Computed values

The (010) surface of Li2ScBiS4 (space group C2/m, #12) (d_slab = 7.6 Å) was studied in LDA, where its electron affinity equals 3.32 eV.

The (110) surface of ordered Rb0.5Na0.5F (space group P4/mmm, #123) (d_slab = 5.3 Å) was studied in HSE06@PBE, where its electron affinity equals 0.83 eV.

A nanosheet of ordered AlSe0.5S0.5 (space group P3m1, #156) (2L) was studied in PBEsol+D3(BJ), where its electron affinity equals 4.16 eV.

Within SCAN, a nanosheet of ordered MoTe0.5S1.5 is found to have an electron affinity of 4.00 eV.

Within PBEsol, the (100) surface of In2GaAs3 (space group Imm2, #44) (d_slab = 6.4 Å) is found to have an electron affinity of 4.43 eV.

Within HSE06@PBE, the (11-20) surface of Al2CS (space group R3m, #160) (d_slab = 3.5 Å) is found to have an electron affinity of 2.74 eV.

Within PBEsol, the (11-20) surface of AlN (d_slab = 4.7 Å) is found to have an electron affinity of 3.37 eV. In the lab, AlN (P63mc) shows an electron affinity of 1.9 eV.

The (100) surface of Li3SbO4 (space group I4/mmm, #139) (d_slab = 8.3 Å) was studied in PBEsol, where its electron affinity equals 3.93 eV.

Within PBEsol, the (001) surface of monoclinic HfO2 (space group P21/c, #14) (d_slab = 5.2 Å) is found to have an electron affinity of 2.89 eV. As measured, HfO2 (phase not stated) has an electron affinity of 2.5 eV.

Within LDA, the (11-20) surface of ordered In0.4Al0.6Sb (space group R3m, #160) (d_slab = 8.9 Å) is found to have an electron affinity of 4.19 eV.

The (11-20) surface of ordered Sn0.2Ge0.8Se0.2Te0.8 (space group R3m, #160) (d_slab = 6.3 Å) was studied in PBE, where its electron affinity equals 4.21 eV.

The (11-20) surface of B2NP (space group R3m, #160) (d_slab = 7.3 Å) was studied in PBE, where its electron affinity equals 4.83 eV.

A nanosheet of InTeI (space group P21/c, #14) (2L) was studied in HSE06@PBE, where its electron affinity equals 4.35 eV.

Within HSE06@PBE, a sheet of CaH4CdO4 is found to have an electron affinity of 1.48 eV.

A nanosheet of ordered In0.5Ga0.5Se (space group P63mc, #186) (2L) was studied in optB88-vdW (remark: doubtful), where its electron affinity equals 4.91 eV.

Within PBEsol, the (100) surface of ordered Ge0.8Si0.2 (space group C2/m, #12) (11.5 Å thick hydrogen-passivated film) is found to have an electron affinity of 3.64 eV.